First-principles data

PBEsol run on LaRu2GeSi (I4mm) finished: phonon-limited resistivity at 300 K along the best direction = 9.37 μΩ cm, ratio of the highest to the lowest resistivity by direction = 2.82, phonon-limited resistivity at 77 K by Ziman's formula = 2.59 μΩ cm, rise of the phonon-limited resistivity with temperature at 300 K = 0.37 % per K, Drude lifetime of the electrons at 300 K = 16.9 fs, plasma energy in PBEsol = 4.20 eV
r2SCAN run on Li6Ca2MgO6 (R-3) finished: energy of formation = -2.39 eV/atom
PBEsol run on LiCaHg (P-6m2) finished: energy of formation = -0.38 eV/atom
r2SCAN, of the electrons alone, at long wavelengths run on Pb2Li2Te3 (R-3m) finished: birefringence = 0.414, refractive index = 3.421